At the G0W0@ωB97X-D3(BJ)//ωB97X-D3(BJ) level, gaseous Hf(OiPr)3 (name: triisopropoxohafnium) (remark: not checked against measurements) shows an IE of occupied level 13, numbered from the top with degenerate levels merged of 19.3 eV, an IE of occupied level 14, numbered from the top with degenerate levels merged of 22.4 eV, an IE of occupied level 15, numbered from the top with degenerate levels merged of 24.2 eV, an IE of occupied level 16, numbered from the top with degenerate levels merged of 29.8 eV and an IE of occupied level 17, numbered from the top with degenerate levels merged of 39.2 eV. At the DFT (r2SCAN) level, Bi on Pd's site in Pd2Si [P-62m] (the lowest of the inequivalent sites, rich limits set by the pure elements or spontaneous vacancies, ignoring other compounds) (remark: not checked against measurements) shows a defect formation energy of dissolved Bi, Pd-rich chemical potentials, bulk Bi reference of 2.43 eV and a defect formation energy of dissolved Bi, Si-rich chemical potentials, bulk Bi reference of 1.40 eV. According to DFT (r2SCAN), migration of the Os interstitial in N5 Ta4 [I4/m, #87] has a Bader atomic charge of osmium in the transition-state configuration of 0.11 e, a magnetic moment of Os at the transition state of 0 μB, a saddle-point relaxation volume of 18.7 Å^3 and a minimum Os-N distance at the transition state of 1.91 Å. At the PBEsol ΔSCF on r2SCAN+rVV10 geometries level, a surface Ru atom (bonded to O and 9 Ru, and to Br of the adsorbate; 1.1 Å below the adsorbate-free surface's top heavy atom; one of 2 alike) beside intact adsorbed TiBr4 on Ru(0001), with a quarter layer of O in hcp hollows (2×2) (coverage 0.99 per nm²) (remark: its lab check passed, but had no case like this; partly dissociated, with a bond stretched by over 18%; at best metastable, as a reacted form is lower; a bond of the surface opens) shows a Ru 3d5/2 binding energy (referenced to the Fermi level, calibrated to one measured line) of 280.11 eV and a XPS chemical shift of Ru 3d5/2 from the substrate component of 0.11 eV. According to HSE06-D3(BJ)//r2SCAN+rVV10 with a CCSD(T) cluster correction, the etch step (*O)SiF3 + HF(g) → *OH + SiF4(g) (HF breaking the last Si-O back bond; once the site has reacted with 3 HF) on bare α-quartz SiO2(0001) closed by siloxane bridges (1.44 nm² supercell) (remark: not checked against measurements) has a pre-reaction adsorption energy (negative = favorable) of -0.20 eV, a reaction energy ΔE_r (free reactants → free products) of -0.13 eV, a reaction energy from separated reactants to adsorbed products of -0.43 eV and an energy required to desorb the volatile reaction product of 0.30 eV. At the LAK on r2SCAN geometries level, an In atom (bonded to 6 O; 2.96 Å from the defect) at an O vacancy holding one H (charge -1; as H on metal; the missing O was bonded to 1 In, 1 Ga and 1 Zn; nearest metals Zn at 1.5 Å, Ga at 1.8 Å, In at 2.0 Å, Ga at 2.7 Å and Zn at 3.5 Å) in amorphous In-Ga-Zn oxide (In:Ga:Zn = 2:1:1) (remark: such values missed their lab check, which had only other elements; a learned potential made the glass; the structure isn't a minimum in HSE06; it may ionize in a larger cell; metals trap two of the electrons, and in HSE06 such forms are almost never as stable as charge +1) shows an indium-115 quadrupolar coupling C_Q of 133 MHz. According to ωB97X-D3(BJ), gaseous Sn(CH3)3Cl has an electric dipole moment of 3.43 D. According to optB88-vdW//rev-vdW-DF2, the reaction Si2H6* → SiH3SiH2* + H* on Si-terminated IrSi(011) (axes b < a < c) precovered with 4.4 PF3 per nm² (1.57 nm² surface supercell) (remark: the same calculation in rev-vdW-DF2 missed its lab check on clean surfaces' barriers; the saddle has no imaginary mode on a rigid slab) has an intrinsic activation energy of the surface step, from the adsorbed reactant of 0.26 eV. According to DFT (r2SCAN), Au on Li's site in ferroelectric LiNbO3 [R3c] has a QTAIM charge of the Au atom with the defect in the +4 charge state of 1.72 e, a QTAIM charge of the Au atom with the defect in the +2 charge state of 1.23 e and a QTAIM charge of the Au atom with the defect in the 0 charge state of 0.54 e. According to HSE06 on r2SCAN geometries, a Ga atom (bonded to 4 O at 1.83 to 1.91 Å) in In-Ga-Zn oxide (amorphous, 2:1:3 metal atomic ratio) (defect-free, melt-quenched sample 3) (remark: such values missed their lab check; a learned potential made the glass) has a ⁷¹Ga NMR quadrupolar coupling parameter C_Q of 11.9 MHz. At the r2SCAN+rVV10 + harmonic transition-state theory on rescaled r2SCAN geometries and vibrations level, migration of the B interstitial in cobalt disilicide [Fm-3m, #225] (B on the Co sublattice in equilibrium, displaced Co ejected, ambient 1 bar B2H6 plus 1 bar H2, dilute-limit, compound formation neglected) (remark: not checked against measurements; the lowest interstitial has a host atom off its site, which may take a high barrier to reach; in the undisturbed crystal it would dissolve less, bind to vacancies much more strongly and perhaps move faster; reaching this path from the most stable site may cost more; beyond the dilute limit, so only a formal value) shows a base-10 logarithm of the permeability in atoms per meter per second at 100 °C of -13.1, a base-10 logarithm of the permeability in atoms per meter per second at 400 °C of 5.5 and a base-10 logarithm of the permeability in atoms per meter per second at 800 °C of 14.2. At the r2SCAN+rVV10//rev-vdW-DF2 level, AlH(CH3)2* → Al(CH3)2* + H* on Al/Co-terminated CoAl(110) with 6.6 preadsorbed CH3 per nm² (0.91 nm² surface supercell) (remark: the same calculation in rev-vdW-DF2 missed its lab check on clean surfaces' barriers; the layer rearranges into a higher form than its reference, and a lower one may exist; an adsorbed state may be short-lived; the slab's lower magnetic state isn't used) shows a reverse activation barrier from the separately adsorbed products of 0.14 eV.